monoclinic hafnium(IV) sulfide (HfS₂) (No. 12) was studied in LDA, where its volume equals 20.9 Å³ per atom.

orthorhombic Fe₅Pt (No. 65) was studied in LDA, where its computed band gap equals 0.00 eV.

Within r2SCAN, β1-Cu3Al (Fm-3m) is found to have a lattice constant a of 5.783 Å, a density of 7.473 g/cm³, a mean distance to the nearest neighbour of 2.504 Å and a shortest distance from Cu to another atom of 2.504 Å. Experiment gives it a = 5.84 Å (β1, BiF3 type, listed for 300-600 C).

Within HSE06, α-tungstia (No. 130) (+1.5% uniaxial strain along [110]) (remark: without LO-TO splitting) is found to have a highest zone-center phonon frequency of 1104 cm⁻¹.

MgRhZn (Amm2) (+2% biaxial strain in the (100) plane) was studied in PBEsol (remark: without LO-TO splitting), where its highest zone-center phonon frequency equals 332 cm⁻¹.

Within PBEsol, rhombohedral CsBa₂O₆I (No. 146) is found to have a shear modulus (Hill average) of 18.21 GPa, a Young's modulus (Hill average) of 48.05 GPa, an elastic constant C11 of 66.05 GPa, an elastic constant C12 of 21.82 GPa, an elastic constant C13 of 36.26 GPa and an elastic constant C33 of 88.55 GPa.

Within PBEsol, MgCdZn4S6 (Pmm2) is found to have a transverse speed of sound in a polycrystal of 2.614 km/s and an elastic Debye temperature of 318.5 K.

orthorhombic Zr₂PtPdSi₂ (No. 31) was studied in PBEsol, where its bulk modulus equals 188 GPa.